Calculated properties

1. SrCa<sub>2</sub>O<sub>3</sub> (strontium calcium oxide) [P-3m1], strontium vacancy (VSr): r2SCAN with HSE06 band edges transition level above valence band (-1/-2) 1.25 eV, transition level below conduction band (-1/-2) 3.75 eV
2. ordered Hg<sub>0.25</sub>Cd<sub>0.75</sub>Te [I-42m], interstitial cadmium (Cd<sub>i</sub>): r2SCAN+rVV10 with HSE06 band edges (remark: further charges may be stable) transition level above valence band (+2/+1) 1.12 eV, transition level below conduction band (+2/+1) 0.03 eV, transition level above valence band (+1/0) 1.14 eV, transition level below conduction band (+1/0) 0.01 eV
3. α-BaZn<sub>2</sub>As<sub>2</sub>, arsenic vacancy (VAs), multiplicity 4, Wyckoff letter c, fractional position 0.35, 0.25, 0.04: r2SCAN with HSE06 band edges (remark: further charges may be stable) transition level above valence band (+1/-1) 0.59 eV, transition level below conduction band (+1/-1) 0.19 eV, transition level above valence band (-1/-2) 0.62 eV, transition level below conduction band (-1/-2) 0.16 eV
4. Dy<sub>2</sub>O<sub>3</sub> (dysprosium oxide) [Ia-3], dysprosium-site magnesium (MgDy), at (0, 0, 0), Wyckoff 8a: DFT-HSE06 (remark: further charges may be stable; 4f levels left out) transition level above valence band (+2/+1) 0.49 eV, transition level below conduction band (+2/+1) 5.00 eV, transition level above valence band (+1/-1) 0.94 eV, transition level below conduction band (+1/-1) 4.55 eV
5. ordered BeSnAs<sub>1.5</sub>P<sub>0.5</sub> [C2], phosphorus-site oxygen (OP): DFT-HSE06 (remark: further charges may be stable) transition level above valence band (+1/-1) 0.27 eV, transition level below conduction band (+1/-1) 1.09 eV, transition level above valence band (-1/-2) 1.25 eV, transition level below conduction band (-1/-2) 0.11 eV
6. GaAlP2 [R3m], interstitial H: DFT-HSE06 transition level above valence band (+1/-1) 1.19 eV, transition level below conduction band (+1/-1) 1.07 eV
7. Al<sub>4</sub>SnSe<sub>7</sub> (aluminum tin selenide) [Pc], aluminum antisite on the tin site (AlSn): DFT-HSE06 transition level above valence band (+1/0) 1.95 eV, transition level below conduction band (+1/0) 1.26 eV, transition level above valence band (0/-1) 2.13 eV, transition level below conduction band (0/-1) 1.08 eV
8. Hf1 O1 S1 [P2<sub>1</sub>3], interstitial sulfur (S<sub>i</sub>): DD-RSH-CAM transition level above valence band (+2/0) 0.91 eV, transition level below conduction band (+2/0) 3.45 eV, transition level above valence band (0/-2) 3.32 eV, transition level below conduction band (0/-2) 1.04 eV
9. HgBeS<sub>2</sub> (mercury beryllium sulfide) [I-42d], sulfur-site fluorine (FS): DFT-HSE06 transition level above valence band (+1/-1) 1.72 eV, transition level below conduction band (+1/-1) 0.77 eV
10. Ag2 Cd1 S1 Se3 Si1 [Cm], sulfur-site fluorine (FS): r2SCAN+rVV10 with HSE06 band edges (remark: further charges may be stable) transition level above valence band (+1/-1) 0.92 eV, transition level below conduction band (+1/-1) 0.59 eV
11. BaCa2Si3O9 [P-1], F on O's site, site 2i at 0.4 0.11 0.23: r2SCAN with HSE06 band edges transition level above valence band (+1/-1) 4.88 eV, transition level below conduction band (+1/-1) 1.63 eV
12. Ca2 Ge3 O8 [C2/m], oxygen vacancy (VO), Wyckoff position 8j (0.1, 0.22, 0.89): r2SCAN with HSE06 band edges (remark: further charges may be stable) transition level above valence band (+2/0) 2.86 eV, transition level below conduction band (+2/0) 2.20 eV
13. wurtzite GaN, sulfur-calcium pair (SN–CaGa): DFT-HSE06 transition level above valence band (+1/0) 0.28 eV, transition level below conduction band (+1/0) 2.92 eV
14. ordered Hf<sub>0.5</sub>Zr<sub>0.5</sub>O<sub>2</sub> [Pc], vacancy-silicon pair (VO–SiHf), ordered alloy phase: DFT-r2SCAN transition level above valence band (+2/0) 3.38 eV, transition level above valence band (0/-1) 3.92 eV, transition level above valence band (-1/-2) 4.02 eV
15. c-BN, vacancy-magnesium pair (VB–MgB): DFT-HSE06 (remark: Mg_B–v_B can rearrange into a lower defect) transition level above valence band (-1/-2) 2.56 eV, transition level below conduction band (-1/-2) 3.23 eV, transition level above valence band (-2/-3) 2.86 eV, transition level below conduction band (-2/-3) 2.93 eV
16. monoclinic HfO<sub>2</sub> [P2<sub>1</sub>/c], hydrogen-tantalum pair (H<sub>i</sub>–Ta<sub>Hf</sub>): DFT-r2SCAN transition level above valence band (+2/0) 2.86 eV, transition level above valence band (0/-1) 4.25 eV, transition level above valence band (-1/-2) 4.69 eV